MnFeB2 (I41md) / r²SCAN (remark: doubtful: it includes the strain energy of another functional's geometry) / energy of mixing from MnB and FeB in the I41/amd structure: -31.35 meV/atom